Simulation summary

Formula; Case; Theory; Remark; Result
reaction Hacac* → acac* + H* on Al-terminated RuAl(100); Hacac: acetylacetone (enol), acac: acetylacetonate; optB88-vdW//rev-vdW-DF2; the same calculation in rev-vdW-DF2 missed its lab check; "reaction barrier measured from the adsorbed reactant 1.20 eV; transition-state energy referenced to the vapour-phase reactant -1.58 eV"
elementary step AlH(CH3)2* + * → Al(CH3)2* + H* on θ-CuAl2(001) with Al termination; -; RPBE//rev-vdW-DF2; the top lies below the separated reactants or products; "reaction barrier measured from the adsorbed reactant 0.40 eV; transition-state energy referenced to the vapour-phase reactant -0.57 eV"
SiH4(a) → SiH3(a) + H(a) on the Si-terminated (110) face of Mo3Si; -; r²SCAN+rVV10//rev-vdW-DF2; the same calculation in rev-vdW-DF2 missed its lab check; "reaction barrier measured from the adsorbed reactant 0.23 eV; transition-state energy referenced to the vapour-phase reactant -1.29 eV"
reaction Ni(EtCp)2* → Ni(cyclo[C(CHCH3)CHCHCHCH])(EtCp)* + H* on Al/Ni-terminated NiAl(110); -; RPBE//rev-vdW-DF2; the reactant is unbound in this method, so this means little; reaction barrier measured from the adsorbed reactant 1.22 eV
the reaction TaNF2* → TaF2* + N* on N-terminated ε-TaN(10-11); -; RPBE//rev-vdW-DF2; the saddle has no imaginary mode on a rigid slab; reaction barrier measured from the adsorbed reactant 1.34 eV
the reaction NiI2* → NiI* + I* on Ni/Si-terminated NiSi(111); -; rev-vdW-DF2; this method missed its lab check; reaction barrier measured from the adsorbed reactant 0.07 eV
the reaction Ti(N(CH3)2)2Cl* → Ti(N(CH3)2)2* + Cl* on Al-terminated Al3Ti(110); -; rev-vdW-DF2; this method missed its lab check; reaction barrier measured from the adsorbed reactant 0.48 eV
HCl decomposition (HCl* → Cl* + H*) over N-modified Rh(111) with 6.0 N adatoms per nm²; surface cell area 1.01 nm²; RPBE//rev-vdW-DF2; "the layer has a lower arrangement that the search missed; the layer rearranges into a lower form than its reference"; reaction barrier measured from the adsorbed reactant 0.04 eV
the reaction Al(CH3CH(CH2)CH3)2(Cp)* → Al(CH3CH(CH2)CH3)2* + (Cp)* on Al/Co-terminated CoAl(110); -; rev-vdW-DF2; "this method missed its lab check; the barrier may be too low, as DFT didn't follow the whole path"; "reaction barrier measured from the adsorbed reactant 0.61 eV; transition-state energy referenced to the vapour-phase reactant -2.39 eV"
Hf(HBr)NBr* dissociation into HfNBr* and HBr* on the Hf/N-terminated HfN(100) surface; -; rev-vdW-DF2; "this method missed its lab check; the program warned about an electronic state; freeing the products takes more than this barrier; a reactant or product has no intact minimum; further bonds break past the saddle"; reaction barrier measured from the adsorbed reactant 0.23 eV
reaction MoH2Cp2* → MoH2(cyclo[CCHCHCHCH])(Cp)* + H* on Mo(110) precovered with 11.4 NH per nm²; surface cell area 1.75 nm²; rev-vdW-DF2; "this method missed its lab check on clean surfaces' barriers; it may split as it lands; the layer rearranges into a higher form than its reference, and a lower one may exist; the barrier may be too low, as DFT didn't follow the whole path"; reaction barrier measured from the adsorbed reactant 1.54 eV
elementary step CH3CHCH* → CH3CCH* + H* on β-Mo2N(001) (Mo/N termination); -; rev-vdW-DF2; this method missed its lab check; reaction barrier measured from the adsorbed reactant 0.32 eV
bond scission in SiBrCl2* yielding SiBrCl* + Cl* on hexagonal MoSi2(10-11) terminated by Si atoms; -; RPBE//rev-vdW-DF2; the surface itself rearranges; reaction barrier measured from the adsorbed reactant 0.55 eV
N(CH3)2* -> CH3NCH2* + H* on RhSi(011) with the MnP structure, Si-terminated, in the b < a < c setting; -; optB88-vdW//rev-vdW-DF2; the same calculation in rev-vdW-DF2 missed its lab check; reaction barrier measured from the adsorbed reactant 0.84 eV
the reaction Ru(CH3)Cp(CO)* → RuCp(CO)* + CH3* on Ru(0001); -; r²SCAN+rVV10//rev-vdW-DF2; the same calculation in rev-vdW-DF2 missed its lab check; reaction barrier measured from the adsorbed reactant 0.07 eV
surface reaction SiH2F(ads) → SiH2(ads) + F(ads) on C49-TiSi2(021) with Si termination (lattice parameters a < c < b); -; rev-vdW-DF2; this method missed its lab check; reaction barrier measured from the adsorbed reactant 0.74 eV
reaction Ir(cod)* → Ir* + cod* on Si-terminated IrSi(011) (axes b < a < c); cod: 1,5-cyclooctadiene; rev-vdW-DF2; "this method missed its lab check; only an estimate, as no saddle converged"; reaction barrier measured from the adsorbed reactant 2.61 eV
reaction CH2CHC* → CHCHC* + H* on Si-terminated ZrSi2(021) (axes c < a < b); -; optB88-vdW//rev-vdW-DF2; the same calculation in rev-vdW-DF2 missed its lab check; reaction barrier measured from the adsorbed reactant 1.01 eV
loss of one F atom from adsorbed IrF6 to the Ir(111) surface, leaving IrF5* and F*, at a fluorine precoverage of 5.8 atoms per nm²; surface cell area 1.03 nm²; RPBE//rev-vdW-DF2; -; "reaction barrier measured from the adsorbed reactant 0.46 eV; transition-state energy referenced to the vapour-phase reactant -0.31 eV; coverage-induced shift of the transition-state energy from its clean-surface value, both relative to the gas phase 0.43 eV"
decomposition of surface-bound SiCl3CH3 to surface-bound CH3 and SiCl3 on silicon-terminated NiSi2(111); -; rev-vdW-DF2; this method missed its lab check; "reaction barrier measured from the adsorbed reactant 1.82 eV; transition-state energy referenced to the vapour-phase reactant 1.41 eV"
reaction iPr-amd* → CH3CH(CH3)NC(CH2)NCH(CH3)CH3* + H* on Si-terminated CoSi2(111); iPr-amd: N,N'-diisopropylacetamidinate; r²SCAN+rVV10//rev-vdW-DF2; the same calculation in rev-vdW-DF2 missed its lab check; reaction barrier measured from the adsorbed reactant 0.72 eV
reaction Ru(C6H6)* → Ru(cyclo[CCHCHCHCHCH])* + H* on Ru/Si-terminated CsCl-type RuSi(110); -; RPBE//rev-vdW-DF2; -; reaction barrier measured from the adsorbed reactant 2.01 eV
*OCHNCH(O)CO → *OCHNCHCO + *O over Cu(111); -; r²SCAN+rVV10//rev-vdW-DF2; the same calculation in rev-vdW-DF2 missed its lab check; reaction barrier measured from the adsorbed reactant 0.78 eV
elementary step SiCl3CH2CHCH2* → CH2CHCH2* + SiCl3* on Ni-terminated δ-phase Ni2Si(100) (b < a < c setting); -; RPBE//rev-vdW-DF2; -; "reaction barrier measured from the adsorbed reactant 1.58 eV; transition-state energy referenced to the vapour-phase reactant 1.18 eV"